DFT results

Q: What does HSE06 on r2SCAN+rVV10 geometries give for Pca2₁ HfO₂ with Lu on 12.5% and Nb on 12.5% of the cation sites (0 GPa, one Hf₂₄Lu₄Nb₄O₆₄ quasirandom supercell, spatially uniform +P to −P switching, cross-plane oxygen motion through Pbcm) (remark: not checked against measurements)?
A: The ferroelectric switching barrier is 174.9 meV per formula unit.

Task: estimate the LDA result for polar orthorhombic HfO₂ (space group Pca2_1) with 12.5% of the cations replaced by Nb and 6.25% of the anions replaced by N (fully relaxed, one Hf₂₈Nb₄O₆₀N₄ SQS, lowest unconstrained polarization switching pathway found for 32 f.u.) (remark: not checked against measurements).
Answer: ferroelectric switching barrier 58.3 meV per formula unit

Q: What does r2SCAN+rVV10 give for wurtzite Al₀.₆₇Sc₀.₃₃N with 8.33% Mg on the cation sublattice and 8.33% O on the anion sublattice (fully relaxed, one Al₂₈Sc₁₆Mg₄N₄₄O₄ SQS, lowest unconstrained polarization switching pathway found for 48 f.u.) (remark: not checked against measurements)?
A: The ferroelectric switching barrier is 56.4 meV per formula unit.

Task: estimate the r2SCAN result for Pca21-phase HfO₂ with Mo on 6.25% and vacancies on 3.12% of the cation sites, the vacancies compensating the dopant charge (fully relaxed, one Hf₂₉Mo₂O₆₄ SQS, uniform switching through the tetragonal P4_2/nmc structure) (remark: not checked against measurements; the tetragonal structure is distorted).
Answer: ferroelectric switching barrier 55.5 meV per formula unit, ΔE(reversed − initial), same dopant site occupancy 5.2 meV per formula unit and half of the polarisation reversal 2P_s along the c-axis 50.9 μC cm⁻²

Q: What does r2SCAN give for polar orthorhombic (Pca21) ZrO₂ ((001) film, in-plane biaxial strain +3%, best (lowest) unconstrained path found for reversing P in 32 f.u.) (remark: not checked against measurements; the path passes a structure below both polar states; its saddle is one of uniform reversal)?
A: The ferroelectric switching barrier is 3.2 meV per formula unit.

Q: What does LDA give for polar orthorhombic (Pca21) ZrO2 with Co on 6.25% of the cation sites and compensating vacancies on 3.12% of the O sites (stress-free, one quasi-random Zr30Co2O62 cell, uniform polarization reversal through the tetragonal structure) (remark: not checked against measurements; probably an upper bound)?
A: The ferroelectric switching barrier is 19.1 meV per formula unit.

Q: What does r2SCAN give for polar orthorhombic (Pca21) Hf0.5Zr0.5O2 with Ge on 6.25% of the cation sites ((001) film at -2% biaxial strain, one quasi-random Hf15Zr15Ge2O64 cell, uniform polarization reversal with oxygen crossing the cation planes, through Pbcm) (remark: not checked against measurements)?
A: The ferroelectric switching barrier is 150.4 meV per formula unit, the ΔE(reversed − initial), same dopant site occupancy is 1.8 meV per formula unit and the half of the polarisation reversal 2P_s along the c-axis is 75.5 μC cm⁻².

Task: estimate the r2SCAN result for wurtzite AlN with Zn on 8.33% of the cation sites and Si on 8.33% of the cation sites (stress-free, one quasi-random Al40Zn4Si4N48 cell, lowest unconstrained path found for polarization reversal in 48 formula units) (remark: not checked against measurements).
Answer: ferroelectric switching barrier 86.5 meV per formula unit